Computed values

Crystal & Case & Method & Remark & Result \\
\hline
methylated a-SiO$_2$ (SiOCH model) with 2.8 Si-CH$_3$ and 1.4 OH per nm² & reaction AlH3(NMe3) → AlH3* + NMe3 (AlH3(NMe3) = trihydrido(trimethylamine)aluminium), 1.45 nm² of surface per supercell & ωB97M-V//r2SCAN+rVV10 & not checked against measurements; one patch of a glass that a learned potential made; the slab may have a lower form & reaction energy (from the separated reactants to the adsorbed products) -0.07 eV; reaction energy (from the separated reactants to the separated products) 0.44 eV; desorption energy of the gaseous product 0.51 eV \\
ZrCl4 adsorbed on bare amorphous InGaZnO4 & coverage 0.86 per nm², intact & HSE06-D3//r2SCAN+rVV10 & not checked against measurements; one small patch, and a learned potential made the glass & adsorption energy (negative if bound) -3.85 eV \\
CH3 adsorbed on Ru(0001) & - & RPBE//rev-vdW-DF2 & the same calculation in rev-vdW-DF2 missed its lab check & adsorption energy (negative if bound) -1.78 eV; formation energy (against CH4(g) and H2(g)) 0.59 eV \\